## Pt10GaPb (Pmmm)
r²SCAN results
compression modulus: 226 GPa